Calculated properties

Compound	Space group	System	Functional	Remark	Result
monoclinic HfO2	P21/c	N on O's site next to N on O's site, on the O site with 3 Hf neighbours at a mean 2.08 Å and the O site with 3 Hf neighbours at a mean 2.08 Å, net spin 0 μB at charge 0 and 1 μB at charge -1, in a metastable form at charge -1	HISS	it has rearranged away from the named sites; one charge is never the lowest (negative U); the host also self-traps holes; such values missed their lab check	0 K emission peak width (FWHM) for capture of a VBM hole by the -1 charge state 0.53 eV
4H-SiC	P63mc	F_C–V_C complex, both on k sites of C, spin moment 1 μB in charge state +2 and 0 μB in charge state +1, metastable in charge state +1	DD-r2SCAN	such values missed their lab check	free-to-bound emission linewidth at 0 K (electron capture in charge state +2) 0.42 eV; 0 K emission peak width (FWHM) for capture of a VBM hole by the +1 charge state 0.39 eV